DFT results

## HfSnSe2Te2 (space group P3m1), under 6 GPa
r2SCAN+D3(BJ) results
mean atomic volume: 25 Å³ per atom

## TiPtS4 (space group P-3m1)
r2SCAN+D3(BJ) results
mean atomic volume: 19 Å³ per atom

## La6CuAgAl6Si4 (space group P-62m)
PBEsol results
mean atomic volume: 22 Å³ per atom

## Cd3Hg2Se4Te (space group Imm2)
PBEsol results
mean atomic volume: 30 Å³ per atom

## Ni3Si (space group Pm-3m)
GFN1-xTB (tight binding) results
mean atomic volume: 13 Å³ per atom

## Mn2CoAl3 (space group P4/mmm)
PBEsol results
mean atomic volume: 12 Å³ per atom

## Hg3ZnS2Se2 (space group P3m1)
Stillinger-Weber (force field) results
mean atomic volume: 25 Å³ per atom

## FeAlGe (space group P42/mmc)
PBEsol results
mean atomic volume: 14 Å³ per atom